{"formula": "Au5Sn4(001)", "sg": "I4/m, #87", "case": "film thickness 4.1 Å", "xc": "PBEsol", "vacuum work function [eV]": 4.31}
{"formula": "CoFePd2(100)", "sg": "I4/mmm, #139", "case": "film thickness 3.7 Å", "xc": "PBEsol+SOC", "vacuum work function [eV]": 4.77}
{"formula": "MgZn2Zr(110)", "sg": "P4/mmm, #123", "case": "film thickness 4.4 Å", "xc": "HSE06", "vacuum work function [eV]": 3.38}
{"formula": "Cu4Ga4Sr(101)", "sg": "I4/m, #87", "case": "film thickness 7.9 Å", "xc": "HSE06", "vacuum work function [eV]": 4.33}